DFT results

Q: What does r²SCAN give for an O atom (bonded to 2 In and 2 Zn; 2.86 Å from the defect) at an O vacancy holding two H (charge +2; as one H on metal and a hydroxyl; the missing O was bonded to 1 In and 3 Zn; nearest metals Zn at 1.9 Å, In at 1.9 Å, Zn at 2.0 Å, Zn at 3.1 Å and Zn at 3.2 Å) in reduced-density amorphous InGaZnO4 (ρ = 4.75 g cm⁻³) (remark: not checked against measurements; a learned potential made the glass; without the cell's charged background, about 0.2 eV higher per unit of positive charge; with the core hole its sign may differ)?
A: The initial-state chemical shift of the O 1s binding energy from its mean in the defect-free film is -0.01 eV and the O 1s binding energy shift without final-state effects, relative to the same atom in the absence of the defect is 0.14 eV.